formula & space group & case & method & remark & calculated electronic band gap [eV] & observed \\
\hline
Al$_4$Ag & No. 139 & (101) face, 5.7 Å thin film & r²SCAN & - & 0.00 & - \\
Zn$_2$Au$_2$CaSr & No. 164 & (11$\bar{2}$0) face, 4.5 Å thin film & HSE12s & - & 0.00 & - \\
Cd$_3$S$_2$Te & No. 44 & (100) face, 8.5 Å thin film & HSE & - & 2.47 & - \\
Pb2GeBr6 & P-31m & sheet, 1 layer & HSE03 & - & 3.15 & - \\
Au (gold) & No. 229 & (311) face, 3.4 Å thin film & HSE & - & 0.00 & bulk Au (phase not stated): band gap 0 eV (a metal, no gap) \\
Co$_7$Rh$_3$ & No. 38 & (110) face, 3.9 Å thin film & HISS & - & 0.00 & - \\
VRbBr$_3$ & - & (10$\bar{1}$0) slab, ≈13 Å thick, Rb → K substitution at the outermost Rb sites & PBEsol+DMFT & - & 2.62 & - \\
TiZrMg$_2$ & - & (110) slab, ≈8 Å thick, Mg → Ag substitution at the outermost Mg sites & HSE & - & 0.00 & - \\
CoMnNbHf & No. 216 & (110) face, 8.7 Å thin film & r²SCAN+rVV10 & - & 0.00 & - \\
GaNiCoHf & No. 216 & - & HSE & - & 0.00 & - \\
CuSc$_3$Mg$_2$ & No. 123 & - & HSE & - & 0.00 & - \\
AlAu & No. 193 & (0001) face, 4.8 Å thin film & HSE & - & 0.00 & bulk AlAu (monoclinic B31, P21/m): band gap 0 eV (metallic, no gap) \\
AgCu$_3$Ge$_2$S$_6$ & No. 1 & - & BEEF-vdW & - & 0.00 & - \\
CuTiZr$_2$ & No. 123 & (110) face, 8.7 Å thin film & HSE & - & 0.00 & - \\
ZrScN$_2$ & No. 123 & (110) face, 9.0 Å thin film & HSE & - & 0.00 & - \\
NiTeO$_4$ & No. 74 & (110) face, 6.4 Å thin film & HSE & not the ground state & 1.58 & - \\